DFT results

Compound, Space group, Case, Theory, Theoretical energy gap [eV]
triclinic C₇H₆N₄S, P1̄, under an applied pressure of 1.5 GPa, r2SCAN+D4, 2.04
triclinic ZnLi₂Br₂I₂, P1, uniaxial strain ε = +1% along [010], r2SCANh, 4.61